Crystal; Space group; System; Theory; Remark; Result
a-SiO2 terminated by OH at an areal density of 4.1 nm⁻²; -; band of the Si-Cl stretch of Cl bonded to Si (one mode per cell) at the reacting site after the step O-H* + SiMe3Cl → O-SiMe2Cl* + CH4, in-plane cell area of 1.5 nm²; rev-vdW-DF2; "one small patch, and a learned potential made the glass; the product may have lower forms"; average length of the stretching bonds 2.114 Å
gas-phase ligand exchange Hf(N(CH3)2)3Cp + Al(CH3)3 → Hf(N(CH3)2)2(CH3)Cp + Al(N(CH3)2)(CH3)2; -; -; r2SCAN-D4//ωB97X-D3(BJ); "not checked against measurements; the saddle lies below the separated products; part of the path wasn't followed, so the barrier may be higher"; enthalpy of activation at 298 K measured from the separated reactants along the singlet path -15.8 kJ mol⁻¹
hexagonal Ti; P63/mmc; As on Ti's site at the I2 stacking fault on (0001); r2SCAN; this method probably overstates the magnetism; "nearest-neighbour distance of As at the site closest to the fault plane 2.833 Å; nearest-neighbor distance of As far from the fault 2.825 Å; relaxation volume far from the fault -5.9 Å3"
monoclinic HfO2; P21/c; Sc on Hf's site next to interstitial H, charge -1, spin 1/2, about C1 symmetry, nucleus: Hf with 7 O at 2.08 to 2.24 Å, 3.34 Å from the atom with the most spin; PBEsol on HSE06 geometries; this charge is never the stable one; Voronoi spin population of the atom 0.108 electrons